Calculated properties

Q: What does r²SCAN give for the (301) surface plane of perovskite CaIrO₃?
A: The surface energy σ is 1.49 J/m².

Task: estimate the r²SCAN result for Y2Hf2O7 (space group Imm2) (no spin).
Answer: formation energy per atom -3.81 eV atom⁻¹

Task: estimate the HSE06 with spin-orbit coupling where it matters, at 300 K result for ZnAl₂Te₄ (space group I4̄, #82).
Answer: valence-band DOS effective mass md* from HSE06 0.83 m0

Task: estimate the r²SCAN result for La₆Ir₃Ag (space group P2₁/m, #11).
Answer: formation energy per atom -0.65 eV atom⁻¹

Task: estimate the r²SCAN result for Ca₃Ir₂In₂ (space group Pbcm, #57).
Answer: modulus of rigidity 21 GPa and E 57 GPa

Task: estimate the an optimally tuned hybrid with spin-orbit coupling result for Sr₃Ge₂O₇ (space group P2₁/c, #14).
Answer: computed Eg 6.65 eV

Q: What does r²SCAN give for Nd₃Si₆N₁₁ (space group P4bm, #100)?
A: The modulus of rigidity is 108 GPa and the E is 265 GPa.

Q: What does RPBE give for the (213̄0) surface plane of PtTl (space group P6₃/mmc, #194)?
A: The surface energy σ is 0.48 J/m².

Task: estimate the r²SCAN result for a neutral vacant carbon site in rock salt HfC (C-rich).
Answer: E_f 1.51 eV

Q: What does r2SCAN+rVV10 give for AcNbO₄ (space group I4₁/a, #88)?
A: The D_calc is 7.03 g/cm³, the decomposition energy (negative if stable) is -99 meV per atom and the cohesive energy is 7.13 eV atom⁻¹.

Q: What does r²SCAN give for the (100) surface plane of cubic perovskite SrFeO₃ (space group Pm3̄m, #221) (remark: on the FeO2 side of (100), N next to Fe, H to O)?
A: The E_ads(dissociated NH₃, adjacent fragments, r2SCAN) is -0.52 eV.

Task: estimate the r²SCAN result for KCu₂Ga₃ (space group Cmcm, #63).
Answer: D_calc 5.71 g/cm³, decomposition energy (negative if stable) 21 meV per atom, cohesive energy 3.01 eV atom⁻¹ and density of states at the Fermi energy 0.39 per eV per atom